Calculated properties

| Compound | Symmetry | Theory | Result |
|---|---|---|---|
| Mg₂MnSe₃ | #44 | r2SCAN+rVV10 | rms vibrational amplitude of magnesium along a single axis at T = 298 K 0.129 angstrom; rms vibrational amplitude of manganese along a single axis at T = 298 K 0.129 angstrom; rms vibrational amplitude of selenium along a single axis at T = 298 K 0.121 angstrom |
| AgC₄Mg₃O₁₂ | #5 | r2SCAN meta-GGA | rms vibrational amplitude of silver along a single axis at T = 298 K 0.092 angstrom; rms vibrational amplitude of magnesium along a single axis at T = 298 K 0.077 angstrom; rms vibrational amplitude of carbon along a single axis at T = 298 K 0.074 angstrom; rms vibrational amplitude of oxygen along a single axis at T = 298 K 0.092 angstrom |
| Ag₂CdSe₂SiTe₂ | #42 | r2SCAN+rVV10 | rms vibrational amplitude of silver along a single axis at T = 298 K 0.209 angstrom; rms vibrational amplitude of cadmium along a single axis at T = 298 K 0.167 angstrom; rms vibrational amplitude of silicon along a single axis at T = 298 K 0.114 angstrom; rms vibrational amplitude of tellurium along a single axis at T = 298 K 0.150 angstrom; rms vibrational amplitude of selenium along a single axis at T = 298 K 0.142 angstrom |
| MnSe₅Zn₄ | #8 | r2SCAN meta-GGA | rms vibrational amplitude of zinc along a single axis at T = 298 K 0.117 angstrom; rms vibrational amplitude of manganese along a single axis at T = 298 K 0.119 angstrom; rms vibrational amplitude of selenium along a single axis at T = 298 K 0.102 angstrom |